Simulation summary

transition-state theory on rev-vdW-DF2//r²SCAN+rVV10 gives tetrakis(dimethylamido)hafnium adsorbed on a full inhibitor layer of 1,3-dimethylimidazol-2-ylidene (bound by IMe + H* → C5H9N2*; 0.7 per nm²) on amorphous SiO2 with 4.1 OH per nm² (1.45 nm² cell, gas at 10 Pa) (remark: not checked against measurements; one patch of a glass that a learned potential made; the slab has a lower form; with estimated vibrations) a base-10 logarithm of the equilibrium fractional coverage of the intact adsorbate at 250 °C, without reactions of -8.4.